First-principles data

HSE06 hybrid DFT gives Cs2RbCeCl6 in Fm-3m a theoretical smallest direct gap of 4.50 eV.
r²SCAN+rVV10 predicts that (H3O)KSO4 in P2_1/c has a theoretical smallest direct gap of 6.18 eV.